Computed values

- fluorite-type CuAl2, element: Al: r2SCAN, harmonic square root of the one-axis MSD of aluminum atoms at 298 K calculated with the r²SCAN functional 0.081 angstrom